Computed values

According to r2SCAN, the (10-1) face of X1-Y2SiO5 (O termination above 2 O, from the bulk band edges) has an ionization potential of 6.80 eV.
According to r²SCAN+rVV10 with HSE06 band edges, Sb vacancy in Ba5Sb4 (Cmce) (site 8f at 0 0.11 0.61) (remark: further charges may be stable) has a (+/0) level relative to the valence band maximum of 0.35 eV and a (+/0) level's depth below the conduction band minimum of 0.38 eV.
At the r²SCAN with HSE06 band edges level, La_Ca in Ca2VO4Cl (Pbcm, #57) (4d site at (0.36, 0.53, 0.25)) (remark: further charges may be stable) shows a N_unpaired (q = +1) of 0.00 and a N_unpaired (q = 0) of 1.
At the r2SCAN level, F_S–Se_S in molybdenite (MoS2) (P63/mmc, #194) shows a lowest total energy found for defects 4.44 Å apart minus that of the nearest pair in the +1 charge state of -0.02 eV and a lowest total energy found for defects 4.77 Å apart minus that of the nearest pair in the +1 charge state of 0.02 eV.